Simulation summary

Calculations on tin substituting for gallium together with added hydrogen near the amorphous Al₂O₃/amorphous InGaZnO₄ interface (distance from interface 2 into the amorphous InGaZnO₄: 2.5 Å) with HSE06 (remark: one site in one model; includes a wider rearrangement of the stack; not checked against measurements) yield a hydrogen binding energy with respect to interstitial H 4.7 Å into amorphous InGaZnO₄ (positive = bound), Fermi level at the valence-band maximum of amorphous InGaZnO₄ of -0.60 eV, a H binding energy relative to interstitial H 4.7 Å into a-InGaZnO₄, positive if bound, E_F at midgap of a-InGaZnO₄ of -0.60 eV and a H binding energy relative to interstitial H 4.7 Å into a-InGaZnO₄, positive if bound, E_F at the CBM of a-InGaZnO₄ of -0.60 eV.